- Pt<sub>3</sub>PdZr<sub>4</sub> (Pm): r2SCAN states at the Fermi level per eV per atom of its element (Zr 4d) 0.87, states at the Fermi level per eV per atom of its element (Pd 4d) 0.13, states at the Fermi level per eV per atom of its element (Pt 5d) 0.12
- La3CuGa3Ge2 (P-62m): r2SCAN states at the Fermi level per eV per atom of its element (Ge 4p) 0.36
- RuS (ruthenium monosulfide) (P4/nmm): r2SCAN+rVV10 states at the Fermi level per eV per atom of its element (Ru 4d) 0.41, states at the Fermi level per eV per atom of its element (S 3p) 0.14
- ordered Sn<sub>0.125</sub>Ge<sub>0.875</sub> (P-43m): r2SCAN states at the Fermi level per eV per atom of its element (Sn 5s) 0.00, states at the Fermi level per eV per atom of its element (Sn 5p) 0.007, states at the Fermi level per eV per atom of its element (Ge 4s) 0.00, states at the Fermi level per eV per atom of its element (Ge 4p) 0.005
- Pr5Tl3 (I4/mcm): r2SCAN states at the Fermi level per eV per atom of its element (Pr 5d) 0.80, states at the Fermi level per eV per atom of its element (Tl 6s) 0.017, states at the Fermi level per eV per atom of its element (Tl 6p) 0.40
- ordered LaIr<sub>2</sub>Sb<sub>0.5</sub>As<sub>1.5</sub> (P-4m2): r2SCAN states at the Fermi level per eV per atom of its element (As 4p) 0.27
- IrYb<sub>2</sub>Ge<sub>2</sub> (C2/m): r2SCAN states at the Fermi level per eV per atom of its element (Yb 5d) 0.32, states at the Fermi level per eV per atom of its element (Yb 4f) 3.08, states at the Fermi level per eV per atom of its element (Ir 5d) 0.52, states at the Fermi level per eV per atom of its element (Ge 4s) 0.019, states at the Fermi level per eV per atom of its element (Ge 4p) 0.32
- Fe<sub>17</sub>Tb<sub>2</sub>C<sub>3</sub> (R-3m): r2SCAN states at the Fermi level per eV per atom of its element (Tb 5d) 0.49, states at the Fermi level per eV per atom of its element (Fe 3d) 0.40, states at the Fermi level per eV per atom of its element (C 2p) 0.59
- RuLaAs<sub>2</sub> (I4/mmm): r2SCAN states at the Fermi level per eV per atom of its element (La 5d) 0.34, states at the Fermi level per eV per atom of its element (La 4f) 0.061, states at the Fermi level per eV per atom of its element (Ru 4d) 0.40, states at the Fermi level per eV per atom of its element (As 4s) 0.018, states at the Fermi level per eV per atom of its element (As 4p) 0.19
- NiZr<sub>2</sub>Sb<sub>2</sub> (P6<sub>3</sub>/mmc): r2SCAN states at the Fermi level per eV per atom of its element (Zr 4d) 0.41, states at the Fermi level per eV per atom of its element (Ni 3d) 0.14, states at the Fermi level per eV per atom of its element (Sb 5s) 0.005, states at the Fermi level per eV per atom of its element (Sb 5p) 0.033
- Ca6O5F (C2/m): r2SCAN states at the Fermi level per eV per atom of its element (Ca 3d) 0.33, states at the Fermi level per eV per atom of its element (O 2p) 0.013, states at the Fermi level per eV per atom of its element (F 2p) 0.011
- MnCo<sub>2</sub>NiTe<sub>6</sub> (R3): r2SCAN states at the Fermi level per eV per atom of its element (Ni 3d) 0.28, states at the Fermi level per eV per atom of its element (Co 3d) 0.39, states at the Fermi level per eV per atom of its element (Mn 3d) 0.22, states at the Fermi level per eV per atom of its element (Te 5s) 0.017, states at the Fermi level per eV per atom of its element (Te 5p) 0.36
- C14 Laves phase Cd<sub>2</sub>Yb: r2SCAN states at the Fermi level per eV per atom of its element (Yb 5d) 0.65, states at the Fermi level per eV per atom of its element (Yb 4f) 0.92, states at the Fermi level per eV per atom of its element (Cd 4d) 0.007
- InWTi<sub>6</sub> (R-3m): r2SCAN states at the Fermi level per eV per atom of its element (Ti 3d) 0.79, states at the Fermi level per eV per atom of its element (W 5d) 0.46, states at the Fermi level per eV per atom of its element (In 5s) 0.031, states at the Fermi level per eV per atom of its element (In 5p) 0.52
- Ag<sub>2</sub>La<sub>3</sub> (I4/mmm): r2SCAN states at the Fermi level per eV per atom of its element (La 5d) 1.14, states at the Fermi level per eV per atom of its element (La 4f) 0.12, states at the Fermi level per eV per atom of its element (Ag 4d) 0.071
- YCu4Au8 (I4/mmm): r2SCAN states at the Fermi level per eV per atom of its element (Y 4d) 0.55, states at the Fermi level per eV per atom of its element (Cu 3d) 0.11, states at the Fermi level per eV per atom of its element (Au 5d) 0.074